Computed values

Formula & Symmetry & System & Method & Remark & Result \\
\hline
Mg2Nb2O7 & C2/m & (010) surface, 13.1 Å film & PBEsol & - & ionisation energy 7.1 eV \\
WMo14Al & P4/mmm & neutral O interstitial, 32-atom cell, from the pure elements & vdW-DF-C09 & doubtful: it includes the strain energy of another functional's geometry & energy of formation -2.1 eV \\
rock-salt PuTe (1 1 0) & - & film thickness 4.3 Å & mBEEF & - & magnetic moment per atom 3.0 μ_B/atom \\
MgSnGe2O6 (0 0 1) & C2/c & film thickness 5.4 Å & LDA & - & ionisation energy 6.7 eV \\
InSn3 intermetallic & I4/mmm & Pb on the In site, site fraction 1/8 & GAM & doubtful & DOS within ~0.4 eV of EF 0.504 states/eV per atom \\
AuSnSb (gold tin antimonide) & P3m1 & neutral Sn-on-Au antisite, 27-atom cell, μi = μi(pure element) & OFR2 & doubtful: it includes the strain energy of another functional's geometry & energy of formation 0.4 eV \\
hexagonal Ni3In & - & Sn on the Ni site, site fraction 1/18 & HISS & doubtful & total magnetization of the cell 8.696 μB \\
Ti2TaB6 (titanium tantalum boride) & P-31m & neutral vacancy on the Ta sublattice, 54-atom cell, μi = μi(pure element) & r2SCAN+SOC & doubtful: it includes the strain energy of another functional's geometry & energy of formation 2.9 eV \\
Pt2CuIn & I4/mmm & (100) surface, 8.1 Å film & PBEsol & - & specific surface energy 1.8 J m-2 \\
InAu2SbBi2 & R3m & - & PET-OMat-S (machine-learned potential) & - & E_f -0.1 eV per atom \\
Ti5Si2Bi & Fmmm & - & PBEsol & - & DOS within ~0.4 eV of EF 1.017 states/eV per atom \\
Y2Fe3Al & P63/mmc & - & PBEsol & without LO-TO splitting & highest optical phonon frequency at Γ 304 cm⁻¹ \\
Ba6ZrO8 (barium zirconium oxide) & I4/mmm & La on the Ba site, site fraction 1/12 & HSE06 & - & calculated largest gap near EF 3.941 eV; calculated E_LUMO − E_HOMO 0.000 eV \\
V5RuFe4 intermetallic & P4/mmm & - & MACE-MPA-0 (machine-learned potential) & - & lowest ω_opt(Γ) (< 0 if imaginary) 63.40 cm⁻¹ \\
Zr3Ti3SiAs2 & P-62m & (10-10) surface, 12.0 Å film & r2SCAN & - & average nearest-neighbor distance 2.642 angstrom; z_max − z_min of the slab's atomic positions 10.58 angstrom; shortest interatomic distance d_min 2.520 angstrom \\
NbVP (niobium vanadium phosphide) & P31m & - & LDA & - & DOS within ~0.4 eV of EF 0.641 states/eV per atom \\